Calculated properties

According to HSE06 on r²SCAN geometries, a Zn atom (bonded to 5 O; to 4 O without the defect; 3.71 Å from the defect) at interstitial H (charge +1; as a hydroxyl; nearest metals Ga at 2.5 Å, In at 2.7 Å, Zn at 3.0 Å, In at 3.2 Å and Ga at 3.6 Å) in amorphous InGaZnO$_{4}$ quenched at 270 K/ps (remark: such values missed their lab check; a learned potential made the glass) has a ⁶⁷Zn NQCC (C_Q) of 24.0 MHz.